DFT results

When Co4NiPtAl6 (#12) is calculated with DFT (r2SCAN), the mean distance from Pt to its 14 nearest neighbours is 2.685 Å and the mean distance from Ni to its 14 nearest neighbours is 2.674 Å.